Simulation summary

With B3LYP-D4/C-PCM with 12 explicit outer waters, we obtain for aqueous-phase [Ni(C2H4N4)(H2O)5]2+ (octahedral, triplet, ligand bound by 1 ring N, protonated at ring N; ligand, in any protonation state: 3-amino-1,2,4-triazole) an average Ni–N(ring) bond length of 2.072 Å, a mean nickel–oxygen distance for inner-sphere water ligands of 2.115 Å, a number of solute–H···OH₂ hydrogen bonds to the outer waters of 11 and a number of HOH···solute hydrogen bonds from the outer waters of 3.
Calculations on Ni(C6H8N3O2)(H2O)3⁺ (aq) (octahedral, triplet, ligand bound by 1 amine N, 1 carboxyl O and 1 ring N, protonated at ring N; ligand, in any protonation state: L-histidinate) with B3LYP-D4/C-PCM with 12 explicit outer waters yield an average Ni–N(ring) bond length of 2.063 Å, an average distance from nickel to the coordinated amino nitrogen of 2.079 Å, an avg. d(Ni–O_carboxyl) of 2.095 Å, a mean nickel–oxygen distance for inner-sphere water ligands of 2.127 Å, a number of solute–H···OH₂ hydrogen bonds to the outer waters of 7 and a number of HOH···solute hydrogen bonds from the outer waters of 5.